Task: estimate the DFT (PBE) result for Pd3Sn (space group Pm-3m) (using the Ti3Sn cell parameters).
Answer: longitudinal speed of sound in a polycrystal 3.670 km/s, transverse speed of sound in a polycrystal 1.922 km/s and elastic Debye temperature 243.4 K

Task: estimate the DFT (PBE) result for CsCl-type RuSi (space group Pm-3m).
Answer: longitudinal speed of sound in a polycrystal 6.813 km/s, transverse speed of sound in a polycrystal 3.507 km/s and elastic Debye temperature 501.0 K

Q: What does PET-MAD-S 1.6+D3(BJ) (machine-learned potential) give for tausonite (SrTiO3)?
A: The longitudinal speed of sound in a polycrystal is 8.089 km/s, the transverse speed of sound in a polycrystal is 4.786 km/s and the elastic Debye temperature is 693.3 K.
In experiments on it, the longitudinal speed of sound is 8.03 km/s (perovskite structure, polycrystal), the transverse speed of sound is 4.778 km/s (perovskite, 298 K, Hill average of single-crystal elastic constants, ultrasonic pulse) and the Debye temperature is 433 K (oxygen-deficient, n-type).

Task: estimate the PET-OMat-S+D3(BJ) (machine-learned potential) result for half-Heusler HfNiSi.
Answer: longitudinal speed of sound in a polycrystal 5.596 km/s, transverse speed of sound in a polycrystal 3.215 km/s and elastic Debye temperature 425.9 K